PBEsol ΔSCF on r2SCAN+rVV10 geometries predicts that a C atom (bonded to N and 2 C; one of 2 alike) of intact adsorbed benzotriazole on bare Ge(100), with buckled dimers (p(2×2)) (coverage 0.78 per nm²) (remark: its lab check passed, but had no case like this; less sure, as electrons probably drifted into a level that the hole pulls down) has a C 1s core ionization energy (relative to the vacuum level of the surface with no adsorbate, calibrated using one experimental peak) of 291.31 eV.